Computed values

Pb2SnIF5 [Cm, monoclinic] by r2SCAN+rVV10 => E_f -2.26 eV atom⁻¹
Na4Tl15Te20 [I4, tetragonal] by r2SCAN+rVV10 => E_f -0.33 eV atom⁻¹
Tc2Al2Si [P-3m1, trigonal] by DFT (r2SCAN) => E_f -0.24 eV atom⁻¹
CsRbPtC2 [P3m1] by r2SCAN+rVV10 => E_f -0.14 eV atom⁻¹
NdIr4B4 [P42/n, tetragonal] by r2SCAN+rVV10 => E_f -0.61 eV atom⁻¹
Tl2BaW2O8 [R-3m, rhombohedral] by DFT (r2SCAN) => E_f -2.26 eV atom⁻¹
CsLiRe2O8 [P-3, trigonal] by r2SCAN+rVV10 => E_f -2.02 eV atom⁻¹
Ba2InAlO5 [P63/mmc, hexagonal] by DFT (r2SCAN) => E_f -2.79 eV atom⁻¹
Rb3AuGa8 [I-4m2] by DFT (r2SCAN) => E_f -0.24 eV atom⁻¹
CH3NH3SnBr3 [Pm, monoclinic] by r2SCAN+rVV10 => E_f -0.52 eV atom⁻¹
LiPt2Bi3 [Fmm2, orthorhombic] by DFT-PBE => E_f -0.27 eV atom⁻¹
CsSn2 [P-3m1, trigonal] by DFT-PBEsol => E_f -0.21 eV atom⁻¹
Y2BiTh2O6 [I4/mmm, tetragonal] by DFT (r2SCAN) => E_f -3.61 eV atom⁻¹
CsZnPO4 [Pnma] by r2SCAN+rVV10 => E_f -2.34 eV atom⁻¹
MgCu2Ga [Fm-3m, cubic] by DFT (r2SCAN) => E_f -0.14 eV atom⁻¹
AcTcSi [P4/nmm, tetragonal] by DFT (r2SCAN) => E_f -0.54 eV atom⁻¹